First-principles data

We ran r²SCAN on ZnB₂GeO₆ [R3̄, No. 148] and found that its formation energy per atom is -2.20 eV per atom. When Ca₂PdH₄ [I4/mmm, No. 139] is calculated with PET-MAD-S 1.6 (machine-learned potential), the formation energy per atom is -0.59 eV per atom. When BaSiP2O8 [C2/m] is calculated with r2SCAN+D3(BJ) (remark: doubtful: it includes the strain energy of another functional's geometry), the formation energy per atom is -2.78 eV per atom. When WMg6 [Fm-3m] is calculated with PBEsol, the formation energy per atom is 0.36 eV per atom.